DFT results

Formula & System & Functional & Remark & Result \\
\hline
Ge(111), with one H on each top Ge atom & etch step (*Ge)2Ge(OH)2 + H2O(g) → (*Ge)Ge(OH)3 + *GeH (H2O breaking the Ge-Ge back bond; once the site has reacted with 1 H2O), 1.25 nm² cell & r²SCAN+rVV10 & its k-points omit Γ, so the gap may be too wide & slab valence band maximum (VBM) including surface states, relative to vacuum, before reaction -4.83 eV; E_LUMO − E_vac of the slab before reaction -3.28 eV \\
α-cristobalite SiO2(101) with 4.9 single silanols per nm² & reaction O-Ge(OEt)3* + NH3 → O-Ge(NH2)(OEt)2* + EtOH (co-reactant's ligand exchange; following O-H* + Ge(OEt)4 → O-Ge(OEt)3* + EtOH; the grafted Ge is bonded to one O of the surface), 1.63 nm² cell & r²SCAN+rVV10 & - & highest occupied orbital energy E_HOMO of the unreacted slab (vacuum level at zero) -7.24 eV; vacuum-referenced LUMO level of the slab prior to the reaction -1.27 eV; highest occupied orbital energy E_HOMO of the reacted slab (vacuum level at zero, any gaseous product desorbed) -6.92 eV; lowest unoccupied orbital energy of the slab on the vacuum scale after the step, once any gaseous product has left -1.32 eV \\
amorphous Si3N4 slab bearing 4.3 NH2 and 4.3 NH per square nanometer of surface & etch step (*N)2SiF2 + HF(g) → (*N)SiF3 + *NH (HF breaking the Si-N back bond; once the site has reacted with 1 HF), reacting Si: initial d(Si-F) = 1.59, 1.60 Å, d(Si-N) = 1.72, 1.73 Å, 1.72 Å bond broken, 1.16 nm² supercell & r²SCAN+rVV10 & one patch of a glass that a learned potential made; one site of one small amorphous model; the surface is metastable, as it has a lower form & slab valence band maximum (VBM) including surface states, relative to vacuum, before reaction -5.00 eV; E_LUMO − E_vac of the slab before reaction -1.09 eV; Δμ⊥ per cell (initial surface → TS, outward positive) -0.33 e Å; Hirshfeld partial charge on the reacting nitrogen in the transition state -0.28 e \\
Si0.5Ge0.5(100)-(2×1), with one H on each dimer atom & etch step H2O2(g) → H2O (near the surface, with no covalent bond to it) + O (on the site's neighbour Ge and a further Ge), with the surface's Ge-Ge parted (the first reaction of H2O2 near the Si-Ge back bond of (*Ge)(*GeH)(*Si)SiH), near the site: one Ge that starts bonded to Si at 2.40, Ge at 2.43, Ge at 2.45 and Ge at 2.45 Å, 1.22 nm² cell & r²SCAN+rVV10 & its k-points omit Γ, so the gap may be too wide; one random arrangement of the alloy & slab valence band maximum (VBM) including surface states, relative to vacuum, before reaction -5.06 eV; E_LUMO − E_vac of the slab before reaction -3.38 eV \\